DFT results

crystal, space group, case, functional, remark, result
tetragonal NbTi₂MoN₄, P4/mmm, pressure: 8 GPa, AM05, -, "near-Fermi-level density of states (DOS, window half-width ≈ 0.2 eV) 0.514 states/eV per atom"
monoclinic TiVGeSi₃, C2, -, revTPSS, -, "near-Fermi-level density of states (DOS, window half-width ≈ 0.2 eV) 0.347 states/eV per atom"
rhombohedral Hf₂Zr₂C₃N, R3̄m, "-3.6% (0001) biaxial strain, out-of-plane dimension fixed", PBEsol, -, "near-Fermi-level density of states (DOS, window half-width ≈ 0.2 eV) 0.166 states/eV per atom; ΔE vs. the undeformed cell 67.46 meV atom⁻¹; mean in-plane normal stress in the tension-positive convention -26.16 GPa"
monoclinic Ni₃Cu₃Sn₂, Pm, uniaxially strained by -3% along [001], PBEsol, -, "near-Fermi-level density of states (DOS, window half-width ≈ 0.2 eV) 0.515 states/eV per atom"
Ta, Im-3m, -, PBEsol, -, "near-Fermi-level density of states (DOS, window half-width ≈ 0.2 eV) 1.305 states/eV per atom; average band velocity magnitude at EF 6.128 10⁵ m/s"
TaSnTe4, -, sheet, PBEsol, doubtful, "near-Fermi-level density of states (DOS, window half-width ≈ 0.2 eV) 0.395 states/eV per atom"
MnNbSb2, P-3m1, -, PBE, -, "near-Fermi-level density of states (DOS, window half-width ≈ 0.2 eV) 0.619 states/eV per atom; average band velocity magnitude at EF 2.876 10⁵ m/s; spin polarization ratio near the Fermi energy -31.32 %; largest atomic spin magnetic moment 3.275 μ_B"
RuNi2Cu2, C2/m, -, LDA, -, "near-Fermi-level density of states (DOS, window half-width ≈ 0.2 eV) 1.541 states/eV per atom; spin polarization ratio near the Fermi energy -6.30 %; largest atomic spin magnetic moment 0.313 μ_B"
monoclinic Pt₂PdNiSi₄, Pm, under biaxial strain of -1.5% in the (001) plane, PW91, -, "near-Fermi-level density of states (DOS, window half-width ≈ 0.2 eV) 0.277 states/eV per atom"
B2 AuCd, Pm3̄m, -, r2SCAN+rVV10, -, "near-Fermi-level density of states (DOS, window half-width ≈ 0.2 eV) 0.232 states/eV per atom; average band velocity magnitude at EF 15.81 10⁵ m/s"
rhombohedral NbV₂MoS₆, R3, -, optB86b-vdW, -, "near-Fermi-level density of states (DOS, window half-width ≈ 0.2 eV) 0.662 states/eV per atom; spin polarization ratio near the Fermi energy 18.71 %; largest atomic spin magnetic moment 0.529 μ_B"
orthorhombic CuFeH₄, Cmmm, -, PBEsol, -, "near-Fermi-level density of states (DOS, window half-width ≈ 0.2 eV) 0.431 states/eV per atom; spin polarization ratio near the Fermi energy -65.45 %; largest atomic spin magnetic moment 1.546 μ_B"